With r2SCAN+rVV10, we obtain for NH2/NH3-terminated GaN(0001) (3:1, one ligand on every top Ga) after HCl adsorption at 1.9 nm⁻² (A = 1.05 nm² per surface cell) (remark: a rebuilt layer, which a real surface needn't reach; from a provisional projection; the polar slab has an unscreened field) a baseline mean ICOHP per surviving N–Ga back bond, prior to modification, surface N that goes on to bond 1 added H of -5.65 eV and a post-modification mean ICOHP of surviving back bonds to Ga at surface N bonded to 1 added H of -5.56 eV.